crystal	symmetry	system	method	remark	formation energy [eV]
FePtCu2	I-4m2	neutral Pt-on-Cu antisite (site 1 of 2), 32-atom cell, from the pure elements	r2SCAN+rVV10	doubtful: it includes the strain energy of another functional's geometry	-0.27